crystal; symmetry; system; theory; remark; result
Ba4Zn2In(10-11) surface; R-3m; d_slab = 14.6 Å; r²SCAN; -; surface energy σ 0.45 J/m^2
HPbOI; -; P_{O} in a sheet, P doping level: 25%; HSE06; doubtful: the run may have ended in a false, metastable or unconverged electronic or spin state; E_vac − EF 4.84 eV
TaRh2Ga; P4/mmm; -; r2SCAN+SOC; -; "average DOS within approximately ±0.2 eV of the Fermi level 0.451 states/eV per atom; mean Fermi velocity ⟨vF⟩ 6.328 10⁵ m/s"
LaPtGe2; P21/m; Al_{Ge} (3-fold site), substitution level 1/16; HSE06; -; average DOS within approximately ±0.4 eV of the Fermi level 0.316 states/eV per atom